First-principles data

r2SCAN on HSE06 geometries gives La on Zr's site next to a vacancy of O in monoclinic ZrO2 [P21/c] (charge +2, spin 1/2, on the O site with 3 Zr at a mean 2.09 Å, about C1 symmetry, nucleus: Zr with 7 O at 2.04 to 2.62 Å, 2.62 Å from the atom with the most spin) a ⁹¹Zr nuclear quadrupole coupling constant (NQCC) of -52.7 MHz and a Voronoi spin population of the atom of -0.004 electrons. DD-PBE0 on HSE06 geometries predicts that W on Hf's site next to a vacancy of Hf in HfZrO4 [Pc] (polar orthorhombic phase, Hf and Zr in alternate (001) planes, charge -3, spin 1/2, about C1 symmetry, nucleus: Zr with 7 O at 2.03 to 2.26 Å, 3.42 Å from the atom with the most spin) (remark: not checked against measurements; the sign means little, as η is near 1) has a ⁹¹Zr nuclear quadrupole coupling constant (NQCC) of -22.6 MHz. DD-PBE0 on HSE06 geometries gives the Hf(Al)-Zr(Al) complex in alpha-aluminium oxide (charge -1, spin 1/2, about C1 symmetry, nucleus: Zr with 6 O at 2.08 to 2.23 Å, part of the defect and with the most spin) (remark: not checked against measurements) a ⁹¹Zr nuclear quadrupole coupling constant (NQCC) of 30.6 MHz. PBEsol on HSE06 geometries gives the Zr(Hf)-N(i) complex in monoclinic hafnium dioxide (charge +2, spin 1/2, about C1 symmetry, nucleus: Zr with 7 O at 2.07 to 2.29 Å and 1 N at 2.40 Å, part of the defect, 2.4 Å from the atom with the most spin) a ⁹¹Zr nuclear quadrupole coupling constant (NQCC) of -17.0 MHz and a Voronoi spin population of the atom of -0.006 electrons. HSE06 predicts that V(O) in zircon-type ZrSiO4 (charge +1, spin 1/2, about Cs symmetry, nucleus: Zr with 7 O at 2.08 to 2.23 Å, 3.13 Å from the atom with the most spin) (remark: this charge is never the stable one) has a ⁹¹Zr nuclear quadrupole coupling constant (NQCC) of -40.7 MHz, a quadrupole asymmetry parameter of 0.25, a Voronoi spin population of the atom of 0.047 electrons, a s contribution to the site's PAW-sphere spin magnetisation of 0.001 electrons, a l = 1 component of the spin population in the atom's PAW sphere of 0.001 electrons and a d-projected spin magnetization within the atom's PAW sphere of 0.017 electrons. HSE06 gives the Mg(Al)-Zr(Al) complex in AlN (aluminium nitride) (charge +1, spin 1/2, about Cs symmetry, nucleus: Zr with 5 N at 2.03 to 2.91 Å, part of the defect, 5.03 Å from the atom with the most spin) a ⁹¹Zr nuclear quadrupole coupling constant (NQCC) of -15.3 MHz, a quadrupole asymmetry parameter of 0.39, a Voronoi spin population of the atom of 0.002 electrons, a s contribution to the site's PAW-sphere spin magnetisation of 0.001 electrons and a d-projected spin magnetization within the atom's PAW sphere of 0.001 electrons.